Simulation summary

| formula | system | method | remark | zero-point energy correction to the reaction energy from separated reactants to separated products [eV] |
|---|---|---|---|---|
| hydrogen-passivated Si(100)-2×1 surface with one hydrogen atom on each dimer atom | etch step (*Si)2(*SiH)Si• + FNO(g) → (*Si)2(*SiH)SiF + NO(g) (the dangling bond taking F from FNO), simulation box with 1.18 nm² in-plane area | r²SCAN+rVV10 | other bonds change too | -0.01 |